compound; space group; case; functional; remark; result
orthorhombic Zn2Cd2Se2STe; Pmm2, orthorhombic; -; WC; -; effective mass of electrons 0.08 m0
rhombohedral K5Cl3Br2; R-3m, rhombohedral; Sr-on-K substitution (SrK) (site 3 of 3), x_Sr = 6.67%; GGA-PBEsol; doubtful: the moment doesn't fit the electron count, so bands are partly filled on this k-mesh; "cell spin magnetic moment 0.555 μ_B; largest atomic spin magnetic moment 0.009 μ_B"
cubic FeRu3; Pm-3m, cubic; -; revPBE; doubtful; net magnetic moment μ 0.26 μ_B/atom
rhombohedral Hf2N2ClBr; R3m, rhombohedral; freestanding sheet, 2 monolayers; r2SCAN+rVV10; doubtful; conduction band minimum below the vacuum level 4.16 eV